Computed values

[HSE06] zinc-blende GaAs (F-43m), Be on Ga's site next to a vacancy of As, charge -1, spin 1/2, about Cs symmetry, nucleus: As with 4 Ga at 2.44 to 2.52 Å, 5.95 Å from the atom with the most spin, mean of 2 alike (remark: this charge is never the stable one; the isotropic part lacks core polarization; in a test radical the isotropic part was over 25% off the all-electron value): ⁷⁵As hyperfine principal component A_1 (ordered by increasing magnitude) = 109 MHz, principal HFCC A(⁷⁵As), intermediate in magnitude = 111 MHz, arsenic-75 hyperfine tensor eigenvalue with the largest absolute value = 133 MHz
[HSE06] 4H-SiC (P63mc), pair made of a substitutional As impurity at the Si site and a substitutional Mg impurity at the Si site, 4H polytype, charge 0, spin 1/2, on the quasi-cubic site of Si and the quasi-cubic site of Si, about C1 symmetry, nucleus: As with 4 C at 1.86 to 1.93 Å, part of the defect, 5.01 Å from the atom with the most spin (remark: the isotropic part lacks core polarization; in a test radical the isotropic part was over 25% off the all-electron value): ⁷⁵As hyperfine principal component A_1 (ordered by increasing magnitude) = -0.27 MHz, principal HFCC A(⁷⁵As), intermediate in magnitude = -0.69 MHz, arsenic-75 hyperfine tensor eigenvalue with the largest absolute value = 3.34 MHz
[HSE06] rutile GeO2 (P42/mnm), As on Ge's site next to As on Ge's site, charge +1, spin 1/2, about C2v symmetry, nucleus: As with 6 O at 1.88 to 2.01 Å, part of the defect and with the most spin (remark: this charge is never the stable one; the isotropic part lacks core polarization; in a test radical the isotropic part was over 25% off the all-electron value): ⁷⁵As hyperfine principal component A_1 (ordered by increasing magnitude) = 7838 MHz, principal HFCC A(⁷⁵As), intermediate in magnitude = 7840 MHz, arsenic-75 hyperfine tensor eigenvalue with the largest absolute value = 7852 MHz